## sodium barium iron hydride (NaBaFeH6) in F-43m, #216
r2SCAN results
Ba quadrupolar coupling constant C_Q (absolute value): 8.02 MHz
Ba NQR frequency ν_NQR (highest line): 4.01 MHz
EFG tensor eigenvalue V_zz for Fe: -16.5 ×10²¹ V/m²
η of the EFG at Fe: 0.00
EFG tensor eigenvalue V_zz for H: 0.88 ×10²¹ V/m²
η of the EFG at H: 0.29

## hafnium titanium nitride (HfTi5N5) in C2/m, #12
r2SCAN results
colour parameter L*: 84
CIE 1976 a* coordinate: 0.00
color parameter b*: 6
C*: 6